DFT results

Within HSE06, MgZn<sub>3</sub>S<sub>2</sub>Se<sub>2</sub> [P3m1] (-1.5% uniaxial strain along [0001]) is found to have a theoretical band gap of 2.64 eV.